{"compound": "Sb_2/ZrN(100) (clean surface)", "system": "lowest-energy flat-lying configuration", "method": "r2SCAN+rVV10", "d_min(Sb-Sb) in the cluster [Å]": 2.84, "distance to the nearest surface Zr atom [Å]": 3.00, "net Bader charge of the cluster [e]": -1.47, "m_s of the cluster (Hirshfeld, net) [Bohr magnetons]": 0.0, "cluster–substrate binding energy excluding the relaxation of the detached cluster (positive = bound) [eV]": 4.21}